According to transition-state theory on rev-vdW-DF2//r2SCAN+rVV10, the etch step (*Si)GeH3 + HCl(g) → *SiH + GeH3Cl(g) (HCl breaking the last Ge-Si back bond) on Si(111) with one H on each top Si atom (in-plane supercell area: 1.15 nm2) (remark: r2SCAN+rVV10 missed its lab check on barriers) has a log10 of the rate per empty site in s⁻¹ for gas-phase reactant at 1 Torr crossing the barrier at 25 °C of -21.1, a log10 of the rate per empty site in s⁻¹ for gas-phase reactant at 1 Torr crossing the barrier at 250 °C of -11.0, a log10 of the rate per empty site in s⁻¹ for gas-phase reactant at 1 Torr crossing the barrier at 600 °C of -5.5 and a log10 of the kinetic constant in s⁻¹ for the adsorbed molecule passing over the barrier at 25 °C of -14.1. At the transition-state theory on r2SCAN+rVV10 level, the reaction SiH3Cl(g) → SiH2Cl* + H* (dissociative adsorption; SiH2Cl goes to the Ge atom and H to the Si atom) at the two atoms of one dimer (bare Si and bare Ge) on 2×1-reconstructed Si(001), otherwise H-terminated (2.36 nm² simulation cell) (remark: this method missed its lab check on barriers) shows a base-10 logarithm of the per-site rate (s⁻¹, per free site) of barrier crossing from the gas at 1 Torr and 400 °C of 3.5, a base-10 logarithm of the per-site rate (s⁻¹, per free site) of barrier crossing from the gas at 1 Torr and 600 °C of 3.2, a base-10 logarithm of the per-site rate (s⁻¹, per free site) of barrier crossing from the gas at 1 Torr and 800 °C of 3.0, a base-10 logarithm of the per-site rate (s⁻¹, per free site) of barrier crossing from the gas at 1 Torr and 1000 °C of 2.9, a log10[k(400 °C)/s⁻¹], starting from the adsorbed state of 11.2 and a log10[k(600 °C)/s⁻¹], starting from the adsorbed state of 11.5. At the transition-state theory on RPBE//r2SCAN+rVV10 level, the reaction O-WCl4* + SiH4 → O-WHCl3* + SiH3Cl (ligand swap with a co-reactant; following O-H* + WCl5 → O-WCl4* + HCl; the grafted W is bonded to one O and one OH of the surface) on low-cristobalite SiO2(101) with 4.9 single silanol groups per square nanometre (1.63 nm² simulation cell) (remark: not checked against measurements) shows a base-10 logarithm of the per-site rate (s⁻¹, per free site) of barrier crossing from the gas at 1 Torr and 100 °C of -6.6, a base-10 logarithm of the per-site rate (s⁻¹, per free site) of barrier crossing from the gas at 1 Torr and 200 °C of -4.5, a base-10 logarithm of the per-site rate (s⁻¹, per free site) of barrier crossing from the gas at 1 Torr and 300 °C of -3.1 and a base-10 logarithm of the per-site rate (s⁻¹, per free site) of barrier crossing from the gas at 1 Torr and 400 °C of -2.1.